Calculated properties

With r2SCAN ΔSCF on r2SCAN+rVV10 geometries, we obtain for an N atom (bonded to 2 C and Ta, and to Si of the surface) of intact adsorbed Ta(NMe2)5 on Si-terminated bare CoSi2(111) surface (outermost trilayer Si-Co-Si) (θ = 0.91 nm⁻²) (remark: not checked against measurements; at best metastable, as a reacted form is lower) a core-level N 1s binding-energy shift (relative to N bonded to 2 C and Ta in gaseous Ta(NMe2)5, 1.45, 1.45 and 2.04 Å from its heavy neighbours, after adding the adsorbate-free surface's work function) of 1.45 eV, an initial-state part of the N 1s shift (relative to N bonded to 2 C and Ta in gaseous Ta(NMe2)5, 1.45, 1.45 and 2.04 Å from its heavy neighbours, after adding the adsorbate-free surface's work function) of 3.42 eV and a final-state (screening) part of the N 1s shift (relative to N bonded to 2 C and Ta in gaseous Ta(NMe2)5, 1.45, 1.45 and 2.04 Å from its heavy neighbours, after adding the adsorbate-free surface's work function) of -1.97 eV.